DFT-PBEsol gives Cd4HgTe5 in I-4, tetragonal a harmonic mean of the directional hole effective masses of 0.092 m_0. SCAN gives monoclinic aluminum niobate in C2/m, monoclinic (in the unit cell of GaNbO4) a harmonic mean of the directional hole effective masses of 3.293 m_0. PBEsol+SOC gives KScF4 (potassium tetrafluoroscandate) in I-4m2, tetragonal a harmonic mean of the directional hole effective masses of 4.002 m_0. In experiments on unstrained TiO2 (anatase, I41/amd), the hole mass is 0.8 m_e. DFT (LDA) gives titanium dioxide(B) (+3.6% [010] uniaxial strain, lateral dimensions fixed) a harmonic mean of the directional hole effective masses of 3.495 m_0, an E(ε) − E(0) of 15.48 meV/atom and an applied uniaxial stress (σ > 0 for tension) of 11.46 GPa. r2SCAN+D3(BJ) predicts that Hf5S7Se3 in P3m1 has a harmonic mean of the directional hole effective masses of 0.276 m_0. DFT-PBEsol gives Ga5InN6 in Cm, monoclinic a harmonic mean of the directional hole effective masses of 0.386 m_0. Measurements on MgO (Fm-3m) find a melting point of 3125 K (in CO and N2). DFT-r2SCAN gives MgO (magnesium oxide) in P42/mnm, tetragonal a harmonic mean of the directional hole effective masses of 2.000 m_0 and a Tm of 2320 K. PBE+D3(BJ) gives Bi2Sb2S3Se3 in R3m, rhombohedral (+1.5% [1-100] uniaxial strain, lateral dimensions fixed) (remark: doubtful) a harmonic mean of the directional hole effective masses of 0.457 m_0. WC gives ScInN2 in R3m, rhombohedral a harmonic mean of the directional hole effective masses of 0.942 m_0. DFT-PBEsol predicts that Ti3SrBa2O9 in Pm, monoclinic (+1.2% biaxial strain parallel to (001)) (remark: doubtful) has a harmonic mean of the directional hole effective masses of 1.174 m_0. Experiment gives unstrained SiC (3C, F-43m) a hole mass of 0.45 m_e. DFT (LDA) gives 3C-silicon carbide (uniaxial strain ∥ [001]: +2.4%) a harmonic mean of the directional hole effective masses of 0.503 m_0. DFT-PBE gives ZnSnO3 (zinc metastannate) in R3c, rhombohedral (-3.6% biaxial strain parallel to (0001)) a harmonic mean of the directional hole effective masses of 1.613 m_0, an E(ε) − E(0) of 32.79 meV/atom and a half-trace of the in-plane stress tensor (compression negative) of -12.47 GPa. vdW-DF2 gives Ga3InO6 in Cm, monoclinic (-3% [100] uniaxial strain, lateral dimensions fixed) (remark: doubtful) a harmonic mean of the directional hole effective masses of 3.175 m_0. DFT-PBE gives Zn2Cd3MgS6 in P3m1, trigonal (+2% biaxial strain parallel to (0001)) a harmonic mean of the directional hole effective masses of 0.416 m_0, an E(ε) − E(0) of 5.405 meV/atom and a half-trace of the in-plane stress tensor (compression negative) of 1.956 GPa. Experimentally, unstrained ZnS (zincblende, F-43m) has a hole mass of 0.59 m_e (300 K). revPBE predicts that zinc-blende ZnS in F-43m (+2.4% biaxial strain in the (001) plane) has a harmonic mean of the directional hole effective masses of 0.376 m_0. SCAN gives ZrHfGe2O8 in Amm2, orthorhombic (in the unit cell of HfZrTi2O8) (remark: doubtful) a harmonic mean of the directional hole effective masses of 1.886 m_0. PBE+D3(BJ) predicts that 1T-hafnium disulfide in P-3m1, trigonal (uniaxial strain ∥ [1-100]: -2%) has a harmonic mean of the directional hole effective masses of 0.580 m_0, an E(ε) − E(0) of 3.955 meV/atom and an applied uniaxial stress (σ > 0 for tension) of -2.855 GPa. DFT-PBE gives SnSiO4 in C2, monoclinic a harmonic mean of the directional hole effective masses of 2.023 m_0. rSCAN predicts that Gd2SSe2 in P-6m2 has a harmonic mean of the directional hole effective masses of 0.267 m_0 and a maximum local spin moment of 6.790 μB. DFT-PBE gives Sc2Ge2Te5 in P-3m1, trigonal a harmonic mean of the directional hole effective masses of 0.766 m_0.